Computed values

At the rVV10 level, monoclinic C16H28N2O2Hg [C2] shows a computed lowest direct bandgap of 2.662 eV.
According to DFT-HSE06, monoclinic Sn4H8N2S2 [C2/c] has a computed lowest direct bandgap of 2.815 eV and a hole effective mass (harmonic mean over directions) of 2.304 m_e.
At the DFT-HSE06 level, BaSrAu2S2H2 [P4mm] shows a computed lowest direct bandgap of 1.491 eV.
According to evGW@r2SCAN, monoclinic Zn4Mg2Se5Te [Cm] ((100) in-plane biaxial strain of +2%) has a computed lowest direct bandgap of 2.671 eV.
According to HISS, triclinic C12H16Cl4N2O6Pt [P-1] (at 4 GPa) has a computed lowest direct bandgap of 2.963 eV.
According to HSE06+D3(BJ), monoclinic C4H9PO4S [Pc] has a computed lowest direct bandgap of 5.433 eV and a hole effective mass (harmonic mean over directions) of 1.708 m_e.
At the DFT-HSE06 level, monoclinic LuYSi2O7 [C2] (in the YLuGe2O7 lattice) shows a computed lowest direct bandgap of 6.302 eV.
At the DFT-HSE06 level, monoclinic Ga2MgSr2As4 [C2/m] (remark: doubtful) shows a computed lowest direct bandgap of 0.725 eV.